| compound | space group | functional | E_f [eV per atom] |
|---|---|---|---|
| Y-Hf-Co-Zn compound YHfCo2Zn | Imm2, no. 44 | r²SCAN | -0.19 |
| Y2V4Ga3C3 | C2/c | r²SCAN | -0.64 |
| francium thulium oxide (FrTmO2) | P63/mmc, no. 194 | r²SCAN | -2.84 |
| GaTa4Te6Se2 | Imm2 | r2SCAN+rVV10 | -0.56 |